{"formula": "AlAg₂Sc", "sg": "Fm3̄m, No. 225", "case": "(100)-oriented surface, terminated by 2 Ag over ScAl and, on the other side, terminated by ScAl over 2 Ag", "xc": "r2SCAN meta-GGA", "averaged surface energy E_surf [J/m^2]": 1.44, "directionally averaged mean tensile surface stress f [N/m]": 2.3}
{"formula": "Mo₃U₂Si₄", "sg": "P2₁/c, No. 14", "case": "(100)-oriented surface, terminated by Si over U", "xc": "r2SCAN meta-GGA", "surface formation energy [J/m^2]": 1.66}
{"formula": "Ba4RhO6", "sg": "R-3c", "case": "(02-21) surface, ending in half a plane of Ba2Rh over O", "xc": "r2SCAN meta-GGA", "surface formation energy [J/m^2]": 0.78}
{"formula": "Al₅Fe₆Nb", "sg": "Immm, No. 71", "case": "(001)-oriented surface, terminated by Fe₂Al₂ over NbFe₂Al", "xc": "r2SCAN meta-GGA", "vacuum work function [eV]": 4.81}
{"formula": "CrScC₂", "sg": "P6₃/mmc, No. 194", "case": "(101̄0)-oriented surface, terminated by Cr (out of CrC₂) over 2 C (out of CrC₂) and 2 Sc", "xc": "r2SCAN meta-GGA", "vacuum work function [eV]": 3.18}
{"formula": "Li₂O₂", "sg": "C2/m, No. 12", "case": "neutral missing O atom (V_O), μ_O at the O-rich limit", "xc": "r2SCAN meta-GGA", "formation energy [eV]": 0.80}
{"formula": "VBa₂N₃", "sg": "Cmce, No. 64", "case": "N-site Si (Si_N), 8f lattice site located at 0, 0.1, 0.37", "xc": "HSE06 hybrid DFT", "ε(0/−) − Ev [eV]": 1.53, "Ec − ε(0/−) [eV]": 0.87}
{"formula": "AlSr₂SbO₆", "sg": "Fm3̄m, No. 225", "xc": "r2SCAN meta-GGA", "heat of formation [eV/atom]": -2.79}
{"formula": "orthorhombic perovskite CoYO₃", "case": "interstitial Y (Yᵢ), assuming phase equilibrium with the bulk decomposition products", "xc": "r²SCAN with HSE06 band edges", "remark": "further charges may be stable", "formation energy (EF = Eg/2) [eV]": 8.43}
{"formula": "ordered Ge₀.₂₅Si₀.₇₅", "sg": "P4̄m2, No. 115", "case": "Ge-site As (As_Ge)", "xc": "r²SCAN with HSE06 band edges", "ε(+/0) − Ev [eV]": 0.89, "Ec − ε(+/0) [eV]": 0.04}
{"formula": "GaZn₂PN₄", "sg": "I4̄, No. 82", "case": "missing Ga atom (V_Ga)", "xc": "r²SCAN with HSE06 band edges", "zero-phonon line for electron capture in charge state -2 [eV]": 1.64, "dFC (electron capture, initial charge state -2) [eV]": 0.68, "average vibrational quantum for electron capture by a centre of charge -2 [meV]": 84, "lower bound on the Huang–Rhys factor S for electron capture in charge state -2": 8.1, "classical energy barrier to non-radiative electron capture by the defect in charge state -2 [eV]": 0.34, "photoluminescence peak energy for radiative recombination of a conduction-band electron with the defect in charge state -2 [eV]": 0.96}
{"formula": "CdGe(As₁₋ₓPₓ)₂ (x = 0.625)", "sg": "I4̄2d, No. 122", "case": "random substitutional alloy", "xc": "r²SCAN+rVV10", "average nearest-neighbor distance d(Cd–As) [angstrom]": 2.63, "average nearest-neighbor distance d(Cd–P) [angstrom]": 2.56, "average nearest-neighbor distance d(Ge–As) [angstrom]": 2.42, "average nearest-neighbor distance d(Ge–P) [angstrom]": 2.34}
{"formula": "monoclinic HfO₂", "case": "H–N complex (Hᵢ–N_O)", "xc": "HSE06 hybrid DFT", "metastable ε(+/0) − Ev [eV]": 1.15, "metastable Ec − ε(+/0) [eV]": 4.53, "metastable ε(−/2−) − Ev [eV]": 3.39, "metastable Ec − ε(−/2−) [eV]": 2.29}
{"formula": "Cu₃SmBa₂O₆", "sg": "P4/mmm, No. 123", "case": "(001)-oriented surface, terminated by Cu over 2 O", "xc": "r2SCAN meta-GGA", "vacuum work function [eV]": 5.78}
{"formula": "monoclinic Ga₂O₃", "case": "(201̄)-oriented surface, terminated by a half-occupied layer of Ga over 2 O, from the bulk band edges", "xc": "HSE06 hybrid DFT", "ionization potential [eV]": 8.47}
{"formula": "ZnCaOS", "sg": "P6₃mc, No. 186", "case": "O-site N (N_O), growth conditions giving the lowest defect formation energy", "xc": "r²SCAN with HSE06 band edges", "formation energy in the +1 charge state with the Fermi level at the valence band maximum [eV]": 2.41, "formation energy in the 0 charge state with the Fermi level at the valence band maximum [eV]": 2.89, "formation energy in the -1 charge state with the Fermi level at the valence band maximum [eV]": 4.74}